Calculated properties

Crystal, Method, Remark, Result
P63/mmc Co(0001) on Fm-3m NiSi2(111), r²SCAN+rVV10, -, work per unit area to separate the interface into two free surfaces 3.32 J m-2; minimum interfacial distance 2.14 angstrom; contact potential difference (CPD) 0.380 eV
Fm-3m Al(100)/Cmc2_1 BaMgF4(010) interface, r²SCAN+rVV10, this method failed a lab check: work of separation, work per unit area to separate the interface into two free surfaces 0.329 J m-2